Computed values

1. Pb4MgS5 (space group R-3m): PET-MAD-S 1.6 (machine-learned potential) (remark: without LO-TO splitting) highest phonon wavenumber at q = 0 (without LO–TO splitting) 303 cm-1
2. AlGa3PSb3 (space group R3m): DFT-PBEsol second-order elastic constant C33 115.4 GPa, second-order elastic constant C44 29.21 GPa, isotropic Poisson ratio (VRH) 0.265, H_V (empirical estimate) 4.779 GPa, aggregate compressional wave velocity V_P 4.474 km/s, S-wave velocity of the polycrystalline material 2.529 km/s
3. InCu2 (space group C2/c), (010) plane strained biaxially by -1.2%: r2SCAN+SOC V/N 14.6 A^3/atom
4. V3Ba2O9 (space group P21), (001) plane strained biaxially by -0.5%: hybrid DFT (HSE06) largest single-site spin moment (m_max) 0.780 Bohr magnetons, ΔE vs. the undeformed cell 0.270 meV/atom, average of the two in-plane principal stresses (tension taken as positive) -0.570 GPa